DFT results

- Ge [Fd-3m], interstitial Pd at the Lomer edge dislocation, Burgers vector 1/2⟨110⟩, line along ⟨110⟩, glide plane (001), core structure: 5/7 ring, one defect per 16.1 Å of line: DFT-r2SCAN (remark: the crystal between the cell's cores is strongly sheared) nearest-neighbour distance of Pd in the bulk, charge state 0 2.47 Å, Löwdin partial charge of Pd in the bulk for the 0 charge state 0.37 e, ΔV_rel (bulk, q = 0) 15.0 Å^3